Calculations on Zn in solid solution in WC in P-6m2 (Δμi ≤ 0 and vacancy E_f ≥ 0 as the only bounds on the rich limits, no limits from other compounds) with DFT-r2SCAN (remark: this method missed its lab check) yield an equilibrium activation energy of diffusion by W vacancies, from its most stable site (W-rich) of 9.00 eV, an equilibrium activation energy of diffusion by C vacancies, from its most stable site (W-rich) of 6.53 eV, an equilibrium activation energy of diffusion by W vacancies, from its most stable site (C-rich) of 8.53 eV and an equilibrium activation energy of diffusion by C vacancies, from its most stable site (C-rich) of 7.92 eV.